Within r2SCAN, orthorhombic SrZnAsO5H [No. 19] is found to have an elastic constant (C11) of 153 GPa, an elastic constant (C12) of 46.0 GPa, an elastic constant (C13) of 55.8 GPa, an elastic constant (C22) of 98.7 GPa, an elastic constant (C23) of 43.7 GPa and an elastic constant (C33) of 179 GPa.
Within r²SCAN+U and HSE06, C-type FeP3O9 is found to have an elastic constant (C11) of 136 GPa, an elastic constant (C12) of 35.3 GPa, an elastic constant (C13) of 18.3 GPa, an elastic constant (C22) of 118 GPa, an elastic constant (C23) of 31.0 GPa and an elastic constant (C33) of 98.3 GPa.
Within r2SCAN, monoclinic Ge2Ta2O12S [No. 9] is found to have an elastic constant (C11) of 138 GPa, an elastic constant (C12) of 65.8 GPa, an elastic constant (C13) of 44.6 GPa, an elastic constant (C22) of 153 GPa, an elastic constant (C23) of 47.8 GPa and an elastic constant (C33) of 46.4 GPa.
Within r2SCAN, monoclinic CdCsPO4 [No. 4] is found to have an elastic constant (C11) of 29.6 GPa, an elastic constant (C12) of 21.6 GPa, an elastic constant (C13) of 26.5 GPa, an elastic constant (C22) of 69.3 GPa, an elastic constant (C23) of 27.0 GPa and an elastic constant (C33) of 62.7 GPa.
rhombohedral ordered In0.5Ga0.5CrO3 [No. 146] was studied in r²SCAN+U and HSE06, where its elastic constant (C15) equals -8.3 GPa.
monoclinic ordered CdGeAs0.5P1.5 [No. 5] was studied in r2SCAN, where its elastic constant (C46) equals 0.6 GPa.
Within r2SCAN, ZnInON [Pmc21] is found to have an elastic constant (C44) of 37.9 GPa, an elastic constant (C55) of 42.9 GPa and an elastic constant (C66) of 46.3 GPa.
Within r²SCAN+U and HSE06, monoclinic KCoPO4·H2O [No. 7] is found to have an elastic constant (C46) of 2.3 GPa.
monoclinic SnEuF7 [No. 4] was studied in r²SCAN and HSE06, where its elastic constant (C44) equals 26.1 GPa, its elastic constant (C55) equals 24.4 GPa, its elastic constant (C66) equals 75.2 GPa, its elastic constant (C15) equals 12.3 GPa, its elastic constant (C25) equals 16.3 GPa and its elastic constant (C35) equals -5.2 GPa.
Within r²SCAN+U and HSE06, monoclinic CrP2O7 [No. 4] is found to have an elastic constant (C44) of 84.4 GPa, an elastic constant (C55) of 34.1 GPa, an elastic constant (C66) of 64.1 GPa, an elastic constant (C15) of -21.0 GPa, an elastic constant (C25) of -29.8 GPa and an elastic constant (C35) of -15.7 GPa.
monoclinic BiLaCaSrO6 [No. 7] was studied in r2SCAN, where its elastic constant (C44) equals 65.1 GPa, its elastic constant (C55) equals 53.6 GPa, its elastic constant (C66) equals 58.1 GPa, its elastic constant (C15) equals 0.3 GPa, its elastic constant (C25) equals 8.0 GPa and its elastic constant (C35) equals -10.7 GPa.
Cu2MnGeS4 [Pmn21] was studied in r²SCAN and PBEsol+U, where its elastic constant (C44) equals 25.6 GPa, its elastic constant (C55) equals 24.8 GPa and its elastic constant (C66) equals 26.7 GPa.